DFT results

| Compound | Case | Functional | Remark | Energy relative to the polar o-phase (Pca2_1) [meV per formula unit] |
|---|---|---|---|---|
| tetragonal (P42/nmc) Hf0.5Zr0.5O2 with Al on 6.25% of the cation sites and P on 6.25% of the cation sites | stress-free, one quasi-random Hf14Zr14Al2P2O64 cell | r²SCAN+rVV10 | this method missed its lab check; the tetragonal cell is distorted, and is tetragonal only on average | -99.8 |
| tetragonal (P42/nmc) Hf0.5Zr0.5O2 with Se on 6.25% of the anion sites | stress-free, one quasi-random Hf16Zr16O60Se4 cell | DFT-LDA | the same calculation in r2SCAN+rVV10 missed its lab check; the tetragonal cell is distorted, and is tetragonal only on average | 41.0 |
| P42/nmc tetragonal ZrO2 containing 6.25% lanthanum and 3.12% molybdenum on the metal sites | no applied stress, one SQS realization with cell contents Zr29La2MoO64 | DFT (r2SCAN) | the same calculation in r2SCAN+rVV10 missed its lab check | -2.7 |
| non-polar orthorhombic (Pbcn) Hf0.5Zr0.5O2 with Y on 3.12% of the cation sites and F on 1.56% of the anion sites | stress-free, one quasi-random Zr16Hf15YO63F cell | DFT (r2SCAN) | not checked against measurements | 53.1 |